Computed values

BiCaO₃ [R3], holes | r²SCAN+SOC | Seebeck coefficient at 300 K (doping 1e+18 per cm³): 694 μV/K | Seebeck coefficient at 300 K (doping 1e+19 per cm³): 495 μV/K | Seebeck coefficient at 300 K (doping 1e+20 per cm³): 298 μV/K | Seebeck coefficient at 300 K (doping 1e+21 per cm³): 112 μV/K
CrLiRbO₄ [P31c], electrons as charge carriers | r²SCAN+SOC (remark: The electrons are so heavy that they may hop rather than move in bands, which the calculation assumes) | Seebeck coefficient at 300 K (doping 1e+18 per cm³): -812 μV/K | Seebeck coefficient at 300 K (doping 1e+19 per cm³): -613 μV/K | Seebeck coefficient at 300 K (doping 1e+20 per cm³): -415 μV/K | Seebeck coefficient at 300 K (doping 1e+21 per cm³): -215 μV/K
norsethite BaMgC₂O₆ [R3̄m], electrons as charge carriers | HSE06+SOC | Seebeck coefficient at 300 K (doping 1e+18 per cm³): -492 μV/K | Seebeck coefficient at 300 K (doping 1e+19 per cm³): -298 μV/K | Seebeck coefficient at 300 K (doping 1e+20 per cm³): -137 μV/K | Seebeck coefficient at 300 K (doping 1e+21 per cm³): -43 μV/K
Ag₃CsSe₂ [C2/m], electrons as charge carriers | r²SCAN+SOC (remark: The undoped crystal's own electrons and holes change the coefficient by 10 μV/K or more up to 10¹⁸ per cm³ at 600 K and up to 10¹⁹ at 900 K, and the second set's often at heavier doping and lower temperature too. Those values hang on the gap, and on giving electrons and holes the same relaxation time. r2SCAN usually makes a gap too narrow. HSE06 gives these bands a gap of 0.94 eV) | Seebeck coefficient at 300 K (doping 1e+18 per cm³): -289 μV/K | Seebeck coefficient at 300 K (doping 1e+19 per cm³): -121 μV/K | Seebeck coefficient at 300 K (doping 1e+20 per cm³): -38 μV/K
PrBr₃ [P6₃/m], electrons as charge carriers | HSE06 hybrid DFT | Seebeck coefficient at 300 K (doping 1e+18 per cm³): -504 μV/K | Seebeck coefficient at 300 K (doping 1e+19 per cm³): -308 μV/K | Seebeck coefficient at 300 K (doping 1e+20 per cm³): -134 μV/K | Seebeck coefficient at 300 K (doping 1e+21 per cm³): -67 μV/K
SrZrAs₂O₈ [C2/m], holes | r²SCAN+SOC | Seebeck coefficient at 300 K (doping 1e+18 per cm³): 752 μV/K | Seebeck coefficient at 300 K (doping 1e+19 per cm³): 553 μV/K | Seebeck coefficient at 300 K (doping 1e+20 per cm³): 356 μV/K | Seebeck coefficient at 300 K (doping 1e+21 per cm³): 159 μV/K
BiCa₂BaAs [P4mm], holes | HSE06+SOC | Seebeck coefficient at 300 K (doping 1e+18 per cm³): 509 μV/K | Seebeck coefficient at 300 K (doping 1e+19 per cm³): 313 μV/K | Seebeck coefficient at 300 K (doping 1e+20 per cm³): 136 μV/K | Seebeck coefficient at 300 K (doping 1e+21 per cm³): 49 μV/K
La₅O₂NS₄ [C2/m], electrons as charge carriers | HSE06+SOC | Seebeck coefficient at 300 K (doping 1e+18 per cm³): -527 μV/K | Seebeck coefficient at 300 K (doping 1e+19 per cm³): -331 μV/K | Seebeck coefficient at 300 K (doping 1e+20 per cm³): -158 μV/K | Seebeck coefficient at 300 K (doping 1e+21 per cm³): -44 μV/K
InAuO₂ [R3̄m], electrons as charge carriers | r²SCAN+SOC (remark: The undoped crystal's own electrons and holes change the coefficient by 10 μV/K or more up to 10¹⁸ per cm³ at 300 K, up to 10¹⁹ at 600 K and up to 10²⁰ at 900 K, and the second set's often at heavier doping and lower temperature too. Those values, of which some even have their sign reversed, hang on the gap, and on giving electrons and holes the same relaxation time. r2SCAN usually makes a gap too narrow. HSE06 gives these bands a gap of 0.95 eV) | Seebeck coefficient at 300 K (doping 1e+18 per cm³): -194 μV/K | Seebeck coefficient at 300 K (doping 1e+19 per cm³): -198 μV/K | Seebeck coefficient at 300 K (doping 1e+20 per cm³): -62 μV/K
InTeSe₃ [P2₁/m], holes | HSE06+SOC | Seebeck coefficient at 300 K (doping 1e+18 per cm³): 1 μV/K | Seebeck coefficient at 300 K (doping 1e+19 per cm³): 1 μV/K | Seebeck coefficient at 300 K (doping 1e+20 per cm³): 2 μV/K | Seebeck coefficient at 300 K (doping 1e+21 per cm³): 20 μV/K
YBO3 [Cmcm], holes | r²SCAN+SOC | Seebeck coefficient at 300 K (doping 1e+18 per cm³): 715 μV/K | Seebeck coefficient at 300 K (doping 1e+19 per cm³): 517 μV/K | Seebeck coefficient at 300 K (doping 1e+20 per cm³): 319 μV/K | Seebeck coefficient at 300 K (doping 1e+21 per cm³): 127 μV/K
CdSiN₂ [I4̄2d], holes | HSE06+SOC | Seebeck coefficient at 300 K (doping 1e+18 per cm³): 619 μV/K | Seebeck coefficient at 300 K (doping 1e+19 per cm³): 422 μV/K | Seebeck coefficient at 300 K (doping 1e+20 per cm³): 234 μV/K | Seebeck coefficient at 300 K (doping 1e+21 per cm³): 108 μV/K
ScAuBaSe₃ [P2₁/m], electrons as charge carriers | r²SCAN+SOC (remark: The undoped crystal's own electrons and holes change the coefficient by 10 μV/K or more up to 10¹⁹ per cm³ at 600 K and up to 10¹⁹ at 900 K, and the second set's often at heavier doping and lower temperature too. Those values hang on the gap, and on giving electrons and holes the same relaxation time. r2SCAN usually makes a gap too narrow. HSE06 gives these bands a gap of 0.87 eV) | Seebeck coefficient at 300 K (doping 1e+18 per cm³): -467 μV/K | Seebeck coefficient at 300 K (doping 1e+19 per cm³): -274 μV/K | Seebeck coefficient at 300 K (doping 1e+20 per cm³): -99 μV/K | Seebeck coefficient at 300 K (doping 1e+21 per cm³): -20 μV/K
UNa₂F₈ [I4/mmm], electrons as charge carriers | r²SCAN+SOC (remark: The electrons are so heavy that they may hop rather than move in bands, which the calculation assumes) | Seebeck coefficient at 300 K (doping 1e+18 per cm³): -865 μV/K | Seebeck coefficient at 300 K (doping 1e+19 per cm³): -666 μV/K | Seebeck coefficient at 300 K (doping 1e+20 per cm³): -468 μV/K | Seebeck coefficient at 300 K (doping 1e+21 per cm³): -267 μV/K
YSc(BO3)2 [R-3], holes | r²SCAN+SOC | Seebeck coefficient at 300 K (doping 1e+18 per cm³): 716 μV/K | Seebeck coefficient at 300 K (doping 1e+19 per cm³): 518 μV/K | Seebeck coefficient at 300 K (doping 1e+20 per cm³): 323 μV/K | Seebeck coefficient at 300 K (doping 1e+21 per cm³): 147 μV/K
cubic Rb₂TeBr₆, electrons as charge carriers | HSE06+SOC | Seebeck coefficient at 300 K (doping 1e+18 per cm³): -495 μV/K | Seebeck coefficient at 300 K (doping 1e+19 per cm³): -299 μV/K | Seebeck coefficient at 300 K (doping 1e+20 per cm³): -125 μV/K | Seebeck coefficient at 300 K (doping 1e+21 per cm³): -32 μV/K
SrMgCr2O8 [P-3m1], holes | HSE06+SOC | Seebeck coefficient at 300 K (doping 1e+18 per cm³): 634 μV/K | Seebeck coefficient at 300 K (doping 1e+19 per cm³): 436 μV/K | Seebeck coefficient at 300 K (doping 1e+20 per cm³): 238 μV/K | Seebeck coefficient at 300 K (doping 1e+21 per cm³): 64 μV/K
AlSiP [R3m], holes | HSE06+SOC | Seebeck coefficient at 300 K (doping 1e+18 per cm³): 489 μV/K | Seebeck coefficient at 300 K (doping 1e+19 per cm³): 298 μV/K | Seebeck coefficient at 300 K (doping 1e+20 per cm³): 132 μV/K | Seebeck coefficient at 300 K (doping 1e+21 per cm³): 30 μV/K
SnO [Pbcm], holes | HSE06+SOC | Seebeck coefficient at 300 K (doping 1e+18 per cm³): 681 μV/K | Seebeck coefficient at 300 K (doping 1e+19 per cm³): 483 μV/K | Seebeck coefficient at 300 K (doping 1e+20 per cm³): 286 μV/K | Seebeck coefficient at 300 K (doping 1e+21 per cm³): 107 μV/K
Ag₂SiTe₃ [Cmc2₁], holes | HSE06+SOC | Seebeck coefficient at 300 K (doping 1e+18 per cm³): 403 μV/K | Seebeck coefficient at 300 K (doping 1e+19 per cm³): 218 μV/K | Seebeck coefficient at 300 K (doping 1e+20 per cm³): 107 μV/K | Seebeck coefficient at 300 K (doping 1e+21 per cm³): 42 μV/K
anhydrite (CaSO₄) [Cmcm], holes | HSE06+SOC | Seebeck coefficient at 300 K (doping 1e+18 per cm³): 712 μV/K | Seebeck coefficient at 300 K (doping 1e+19 per cm³): 513 μV/K | Seebeck coefficient at 300 K (doping 1e+20 per cm³): 318 μV/K | Seebeck coefficient at 300 K (doping 1e+21 per cm³): 147 μV/K
PbCdOCl2 [P21/c], electrons | HSE06+SOC | Seebeck coefficient at 300 K (doping 1e+18 per cm³): -529 μV/K | Seebeck coefficient at 300 K (doping 1e+19 per cm³): -333 μV/K | Seebeck coefficient at 300 K (doping 1e+20 per cm³): -159 μV/K | Seebeck coefficient at 300 K (doping 1e+21 per cm³): -67 μV/K
MgSn2F6 [P21/c], electrons | HSE06+SOC | Seebeck coefficient at 300 K (doping 1e+18 per cm³): -556 μV/K | Seebeck coefficient at 300 K (doping 1e+19 per cm³): -360 μV/K | Seebeck coefficient at 300 K (doping 1e+20 per cm³): -182 μV/K | Seebeck coefficient at 300 K (doping 1e+21 per cm³): -57 μV/K
Zn8Se7S [F-43m], holes | HSE06+SOC | Seebeck coefficient at 300 K (doping 1e+18 per cm³): 498 μV/K | Seebeck coefficient at 300 K (doping 1e+19 per cm³): 303 μV/K | Seebeck coefficient at 300 K (doping 1e+20 per cm³): 130 μV/K | Seebeck coefficient at 300 K (doping 1e+21 per cm³): 47 μV/K